We ran r²SCAN+rVV10 on the 2-cation-layer free-standing (101̄0) slab of hexagonal wurtzite AlN (P63mc) (clean slab) (remark: not checked against measurements; it may have no barrier to the lower form; only metastable) and found that its surface stress along the 3.10 Å cell edge (tensile positive) is -3.22 N/m, its surface stress in the in-plane direction orthogonal to the 3.10 Å edge of the surface cell (positive values tensile) is -2.08 N/m and its magnitude of the surface shear stress along the 3.10 Å cell edge is 0.00 N/m.